First-principles data

Crystal  Symmetry  Case  measured  Theory  Result
1T-palladium ditelluride  -  (0001) facet  -  rev-vdW-DF2  surface formation energy 0.4 J m-2
hexagonal antiperovskite Ba3SbN  -  -  -  DFT-HSE06  computed direct gap E_g^dir 1.48 eV; bandgap calculated with spin–orbit coupling (SOC) 1.35 eV
Ba3ScN3  P63/m  -  -  DFT-r2SCAN  formation enthalpy -0.8 eV/atom
Zr2Tc  Cmcm  (001) surface  -  DFT-r2SCAN  surface formation energy 1.9 J m-2
CoNiSi4  P4/mmm  N_i defect  -  DFT-r2SCAN  binding energy of a single interstitial N atom -1.67 eV; volume change on inserting one N atom 10.7 Å^3; M_tot(host cell + one N atom) − M_tot(host cell) 0.00 μ_B
Ba2ZnGe3  Fmmm  -  -  DFT-r2SCAN  formation enthalpy -0.6 eV/atom
Ge2Sb2Se5  P-3m1  -  -  DFT-HSE06  computed direct gap E_g^dir 0.51 eV; bandgap calculated with spin–orbit coupling (SOC) 0.44 eV
Ag2CdSnTe3S  Cm  Fe_i defect  -  r²SCAN+rVV10, against HSE06's band edges  depth of the defect's deepest level from the nearer band edge 0.27 eV
zinc-blende iron mononitride  F-43m  (110) facet, spin-unpolarized  -  DFT-r2SCAN  surface formation energy 1.8 J m-2
WNi3  Pmmn  -  -  DFT-PBEsol  mean atomic volume 11 Å3/atom
Ni5SiP  P4/mmm  -  -  DFT-r2SCAN  magnetic moment per atom 0.0 μ_B/atom
B20 cobalt monosilicide  -  Be_i defect  -  DFT-r2SCAN  binding energy of a single interstitial Be atom -3.15 eV; volume change on inserting one Be atom 10.0 Å^3; M_tot(host cell + one Be atom) − M_tot(host cell) 0.00 μ_B
Ta5Mo4Fe  P4/mmm  -  -  DFT-r2SCAN  formation enthalpy -0.2 eV/atom
Cu2SnTeS2  Cmc21  -  -  DFT-r2SCAN  bulk elastic modulus 64 GPa
Ta2Nb3C4  C2/m  Be_i defect  -  DFT-r2SCAN  binding energy of a single interstitial Be atom -1.22 eV; volume change on inserting one Be atom 7.6 Å^3; M_tot(host cell + one Be atom) − M_tot(host cell) 0.00 μ_B
Ag18RhN6Se5O18  P1  -  -  DFT-r2SCAN  formation enthalpy -0.1 eV/atom
D019 Mn3Sn  -  (10-10) facet  -  RPBE  E_ads(N) from RPBE -1.21 eV
Ti2BeB3  Pmm2  -  -  DFT-r2SCAN  computed energy gap 0.0 eV
Li2TaNbO6  R3  Na_i defect  -  r²SCAN, against HSE06's band edges  donor transition level below the conduction band minimum 0.66 eV; depth of the defect's deepest level from the nearer band edge 0.66 eV
Mn4Fe3Al  Pmmm  -  -  DFT-r2SCAN  shear modulus μ 64 GPa; E-modulus 158 GPa
Ni5Ge3  C2/c  -  -  DFT-r2SCAN  rms electron velocity at the Fermi level 3.17 10⁵ m/s; plasma frequency ω_p along a 3.20 eV; plasma frequency along the b axis 3.65 eV; ω_p,c 3.47 eV
YAG (yttrium aluminum garnet)  -  -  density = 4.55 g/cm³ (garnet, specific gravity)  DFT-PBEsol  ρ 4.57 g/cm3; energy relative to competing phases -4 meV atom⁻¹
strontium polonide  Fm-3m  -  -  evGW0 from r²SCAN  lowest direct quasiparticle bandgap at the evGW₀ level 3.20 eV
FeCo2Al2  I4/mmm  -  -  DFT-r2SCAN  bulk elastic modulus 164 GPa
TbMoB4  Pbam  -  -  DFT-HSE06  mean atomic volume 11 Å3/atom
Mg4Mo2O9  C2/c  (20-3) surface  -  DFT-r2SCAN  surface formation energy 1.1 J m-2
BaCu2S2  Pnma  -  -  DFT-r2SCAN  bulk elastic modulus 73 GPa
Hf3TiO8  I-42m  -  -  G₀W₀@r²SCAN, before the exciton  computed QP gap E_g (G₀W₀, no e–h interaction) 5.65 eV
Mn2Al13  P-1  -  -  DFT-r2SCAN  lowest energy change on exchanging the positions of two dissimilar atoms 0.94 eV
Au8In2Al  Immm  -  -  DFT-r2SCAN  shear modulus μ 17 GPa; E-modulus 47 GPa
HgZn4S5  R3m  -  -  DFT-HSE06  hole Fermi surface complexity factor (HSE06) 1.7; HSE06 hole effective mass along the lightest direction 1.09 m_e; min[E_VB1(k) − E_VB2(k)] for the top two valence bands near the VBM (HSE06) 0.03 eV; assured hole Fermi surface complexity factor (HSE06) 1.7; assured HSE06 hole DOS effective mass 2.28 m_e
cobalt(II) pyrophosphate  P21/c  -  -  r²SCAN+U+rVV10  bulk elastic modulus 129 GPa